{"formula": "SrGaSn", "sg": "P6_3/mmc, No. 194", "xc": "HSE06 + SOC", "undoped carriers of each sign (300 K) [per cm³]": 4.7e+20, "undoped carriers of each sign (600 K) [per cm³]": 5e+20, "undoped carriers of each sign (900 K) [per cm³]": 5.4e+20}
{"formula": "PbSnTe2", "sg": "R3m, No. 160", "xc": "HSE06 + SOC", "undoped carriers of each sign (300 K) [per cm³]": 4.4e+17, "undoped carriers of each sign (600 K) [per cm³]": 6.7e+18, "undoped carriers of each sign (900 K) [per cm³]": 2.5e+19}
{"formula": "SnNb3S6", "sg": "P6_322, No. 182", "xc": "HSE06 + SOC", "undoped carriers of each sign (300 K) [per cm³]": 3e+21, "undoped carriers of each sign (600 K) [per cm³]": 3e+21, "undoped carriers of each sign (900 K) [per cm³]": 3e+21}
{"formula": "CuPt2S4", "sg": "P2/m, No. 10", "xc": "HSE06 + SOC", "undoped carriers of each sign (600 K) [per cm³]": 4.4e+15, "undoped carriers of each sign (900 K) [per cm³]": 3e+17}
{"formula": "BPSe4", "sg": "I-4, No. 82", "xc": "r²SCAN + SOC", "undoped carriers of each sign (900 K) [per cm³]": 1e+16}
{"formula": "Ca2Zn2As3", "sg": "C2/m, No. 12", "xc": "HSE06 + SOC", "undoped carriers of each sign (600 K) [per cm³]": 2.4e+16, "undoped carriers of each sign (900 K) [per cm³]": 6.4e+17}
{"formula": "Cu2HgIn2S5", "sg": "Cm, No. 8", "xc": "r²SCAN + SOC", "remark": "The undoped crystal's own electrons and holes change the coefficient by 10 μV/K or more up to 10¹⁹ per cm³ at 300 K, up to 10²⁰ at 600 K and up to 10²⁰ at 900 K, and the second set's often at heavier doping and lower temperature too. Those values, of which some even have their sign reversed, hang on the gap, and on giving electrons and holes the same relaxation time. r2SCAN usually makes a gap too narrow. HSE06 gives these bands a gap of 0.75 eV", "undoped carriers of each sign (300 K) [per cm³]": 2.3e+18, "undoped carriers of each sign (600 K) [per cm³]": 8.6e+18, "undoped carriers of each sign (900 K) [per cm³]": 2e+19}
{"formula": "Cd3Te2S", "sg": "P3m1", "xc": "HSE06 + SOC", "undoped carriers of each sign (600 K) [per cm³]": 1.2e+16, "undoped carriers of each sign (900 K) [per cm³]": 2.3e+17}
{"formula": "Ba2Ca2Sb2O", "sg": "I4/mmm, No. 139", "xc": "r²SCAN + SOC", "remark": "The undoped crystal's own electrons and holes change the coefficient by 10 μV/K or more up to 10¹⁸ per cm³ at 600 K and up to 10¹⁹ at 900 K, and the second set's often at heavier doping and lower temperature too. Those values hang on the gap, and on giving electrons and holes the same relaxation time. r2SCAN usually makes a gap too narrow. HSE06 gives these bands a gap of 0.72 eV", "undoped carriers of each sign (300 K) [per cm³]": 2e+14, "undoped carriers of each sign (600 K) [per cm³]": 9.8e+16, "undoped carriers of each sign (900 K) [per cm³]": 1.1e+18}
{"formula": "HfSiTe (hafnium silicon telluride)", "sg": "P4/nmm, No. 129", "xc": "r²SCAN + SOC", "remark": "The undoped crystal's own electrons and holes change the coefficient by 10 μV/K or more up to 10²¹ per cm³ at 300 K, up to 10²¹ at 600 K and up to 10²¹ at 900 K, and the second set's often at heavier doping and lower temperature too. Those values, of which some even have their sign reversed, hang on the overlap, and on giving electrons and holes the same relaxation time. r2SCAN can close a real gap. HSE06 gives these bands no gap", "undoped carriers of each sign (300 K) [per cm³]": 9e+20, "undoped carriers of each sign (600 K) [per cm³]": 9.3e+20, "undoped carriers of each sign (900 K) [per cm³]": 9.9e+20}
{"formula": "Bi3AsS3", "sg": "P2_1/m, No. 11", "xc": "HSE06 + SOC", "undoped carriers of each sign (300 K) [per cm³]": 1.2e+18, "undoped carriers of each sign (600 K) [per cm³]": 7.9e+18, "undoped carriers of each sign (900 K) [per cm³]": 2.4e+19}
{"formula": "ordered SnSe0.2S0.8", "sg": "C2/m, No. 12", "xc": "HSE06 + SOC", "undoped carriers of each sign (300 K) [per cm³]": 1.1e+18, "undoped carriers of each sign (600 K) [per cm³]": 1.1e+19, "undoped carriers of each sign (900 K) [per cm³]": 3.1e+19}
{"formula": "Zr2TiSe6", "sg": "C2/m", "xc": "r²SCAN + SOC", "remark": "The undoped crystal's own electrons and holes change the coefficient by 10 μV/K or more up to 10¹⁹ per cm³ at 300 K, up to 10²⁰ at 600 K and up to 10²⁰ at 900 K, and the second set's often at heavier doping and lower temperature too. Those values hang on the gap, and on giving electrons and holes the same relaxation time. r2SCAN usually makes a gap too narrow. HSE06 gives these bands a gap of 0.47 eV", "undoped carriers of each sign (300 K) [per cm³]": 2.5e+18, "undoped carriers of each sign (600 K) [per cm³]": 2.8e+19, "undoped carriers of each sign (900 K) [per cm³]": 8.5e+19}
{"formula": "AgBiS2 (silver bismuth sulfide)", "sg": "R-3m, No. 166", "xc": "HSE06 + SOC", "undoped carriers of each sign (600 K) [per cm³]": 1.3e+17, "undoped carriers of each sign (900 K) [per cm³]": 2.3e+18}
{"formula": "LaZnSbO", "sg": "P4/nmm, No. 129", "xc": "HSE06 + SOC", "undoped carriers of each sign (300 K) [per cm³]": 4.7e+15, "undoped carriers of each sign (600 K) [per cm³]": 5.4e+17, "undoped carriers of each sign (900 K) [per cm³]": 3.7e+18}
{"formula": "PtSiS", "sg": "Pca21", "xc": "r²SCAN + SOC", "undoped carriers of each sign (900 K) [per cm³]": 1.7e+16}
{"formula": "hexagonal samarium trihydride", "sg": "P-3c1, No. 165", "xc": "DFT-HSE06", "undoped carriers of each sign (300 K) [per cm³]": 1.5e+15, "undoped carriers of each sign (600 K) [per cm³]": 2.7e+17, "undoped carriers of each sign (900 K) [per cm³]": 2e+18}
{"formula": "YbAgBi", "sg": "P63mc", "xc": "r²SCAN + SOC", "remark": "The undoped crystal's own electrons and holes change the coefficient by 10 μV/K or more up to 10²¹ per cm³ at 300 K, up to 10²¹ at 600 K and up to 10²¹ at 900 K, and the second set's often at heavier doping and lower temperature too. Those values, of which some even have their sign reversed, hang on the overlap, and on giving electrons and holes the same relaxation time. r2SCAN can close a real gap", "undoped carriers of each sign (300 K) [per cm³]": 6.9e+20, "undoped carriers of each sign (600 K) [per cm³]": 1.3e+21, "undoped carriers of each sign (900 K) [per cm³]": 2e+21}
{"formula": "Sr4Sn4O11", "sg": "P1, No. 1", "xc": "r²SCAN + SOC", "undoped carriers of each sign (900 K) [per cm³]": 2e+16}
{"formula": "Na6WP4", "sg": "P6_3mc, No. 186", "xc": "r²SCAN + SOC", "remark": "The undoped crystal's own electrons and holes change the coefficient by 10 μV/K or more up to 10¹⁸ per cm³ at 900 K, and the second set's often at heavier doping and lower temperature too. Those values hang on the gap, and on giving electrons and holes the same relaxation time. r2SCAN usually makes a gap too narrow. HSE06 gives these bands a gap of 1.80 eV", "undoped carriers of each sign (900 K) [per cm³]": 1.3e+17}
{"formula": "Pd5ZnSe", "sg": "P4/mmm, No. 123", "xc": "r²SCAN + SOC", "remark": "The undoped crystal's own electrons and holes change the coefficient by 10 μV/K or more up to 10²¹ per cm³ at 300 K, up to 10²¹ at 600 K and up to 10²¹ at 900 K, and the second set's often at heavier doping and lower temperature too. Those values hang on the overlap, and on giving electrons and holes the same relaxation time. r2SCAN can close a real gap. HSE06 gives these bands no gap", "undoped carriers of each sign (300 K) [per cm³]": 1.3e+21, "undoped carriers of each sign (600 K) [per cm³]": 1.4e+21, "undoped carriers of each sign (900 K) [per cm³]": 1.6e+21}
{"formula": "AgPS", "sg": "Pnma", "xc": "r²SCAN + SOC", "remark": "The undoped crystal's own electrons and holes change the coefficient by 10 μV/K or more up to 10¹⁹ per cm³ at 600 K and up to 10²⁰ at 900 K, and the second set's often at heavier doping and lower temperature too. Those values, of which some even have their sign reversed, hang on the gap, and on giving electrons and holes the same relaxation time. r2SCAN usually makes a gap too narrow. HSE06 gives these bands a gap of 0.89 eV", "undoped carriers of each sign (300 K) [per cm³]": 3.3e+16, "undoped carriers of each sign (600 K) [per cm³]": 2.8e+18, "undoped carriers of each sign (900 K) [per cm³]": 1.6e+19}
{"formula": "Y2Ag2Te3Se", "sg": "Cm", "xc": "HSE06 + SOC", "undoped carriers of each sign (600 K) [per cm³]": 2.4e+14, "undoped carriers of each sign (900 K) [per cm³]": 2.5e+16}
{"formula": "RbAuTe", "sg": "Pmma, No. 51", "xc": "HSE06 + SOC", "undoped carriers of each sign (900 K) [per cm³]": 1.1e+16}
{"formula": "BeCdSi2As4", "sg": "I-4, No. 82", "xc": "HSE06 + SOC", "undoped carriers of each sign (900 K) [per cm³]": 2.4e+15}
{"formula": "Mo3Te2Se2S2", "sg": "P3m1, No. 156", "xc": "r²SCAN + SOC", "remark": "The undoped crystal's own electrons and holes change the coefficient by 10 μV/K or more up to 10²⁰ per cm³ at 300 K, up to 10²¹ at 600 K and up to 10²¹ at 900 K, and the second set's often at heavier doping and lower temperature too. Those values hang on the overlap, and on giving electrons and holes the same relaxation time. r2SCAN can close a real gap. HSE06 gives these bands no gap", "undoped carriers of each sign (300 K) [per cm³]": 9.2e+19, "undoped carriers of each sign (600 K) [per cm³]": 1.5e+20, "undoped carriers of each sign (900 K) [per cm³]": 2.2e+20}
{"formula": "CaIr2B2", "sg": "Fddd, No. 70", "xc": "r²SCAN + SOC", "remark": "The undoped crystal's own electrons and holes change the coefficient by 10 μV/K or more up to 10²¹ per cm³ at 300 K, up to 10²¹ at 600 K and up to 10²¹ at 900 K, and the second set's often at heavier doping and lower temperature too. Those values hang on the overlap, and on giving electrons and holes the same relaxation time. r2SCAN can close a real gap. HSE06 gives these bands no gap", "undoped carriers of each sign (300 K) [per cm³]": 9.7e+20, "undoped carriers of each sign (600 K) [per cm³]": 1e+21, "undoped carriers of each sign (900 K) [per cm³]": 1.1e+21}
{"formula": "ordered CuIn0.5Al0.5Te2", "sg": "I-4, No. 82", "xc": "HSE06 + SOC", "undoped carriers of each sign (900 K) [per cm³]": 1.1e+16}
{"formula": "Hg2CdSe3", "sg": "Cc, No. 9", "xc": "r²SCAN + SOC", "remark": "The undoped crystal's own electrons and holes change the coefficient by 10 μV/K or more up to 10¹⁹ per cm³ at 300 K, up to 10²⁰ at 600 K and up to 10²⁰ at 900 K, and the second set's often at heavier doping and lower temperature too. Those values, of which some even have their sign reversed, hang on the gap, and on giving electrons and holes the same relaxation time. r2SCAN can close a real gap", "undoped carriers of each sign (300 K) [per cm³]": 1.1e+18, "undoped carriers of each sign (600 K) [per cm³]": 4.1e+18, "undoped carriers of each sign (900 K) [per cm³]": 9.7e+18}
{"formula": "CoB", "sg": "Pnma", "xc": "r²SCAN + SOC", "remark": "The undoped crystal's own electrons and holes change the coefficient by 10 μV/K or more up to 10²¹ per cm³ at 300 K, up to 10²¹ at 600 K and up to 10²¹ at 900 K, and the second set's often at heavier doping and lower temperature too. Those values, of which some even have their sign reversed, hang on the overlap, and on giving electrons and holes the same relaxation time. r2SCAN can close a real gap. HSE06 gives these bands a gap of 0.11 eV", "undoped carriers of each sign (300 K) [per cm³]": 2e+20, "undoped carriers of each sign (600 K) [per cm³]": 5.8e+20, "undoped carriers of each sign (900 K) [per cm³]": 1.1e+21}
{"formula": "ordered InTe0.5Se0.5", "sg": "P-6m2, No. 187", "xc": "HSE06 + SOC", "undoped carriers of each sign (300 K) [per cm³]": 2.9e+13, "undoped carriers of each sign (600 K) [per cm³]": 2.8e+16, "undoped carriers of each sign (900 K) [per cm³]": 3.9e+17}
{"formula": "Sr6Se5", "sg": "C2/m, No. 12", "xc": "HSE06 + SOC", "undoped carriers of each sign (600 K) [per cm³]": 3.8e+17, "undoped carriers of each sign (900 K) [per cm³]": 6.2e+18}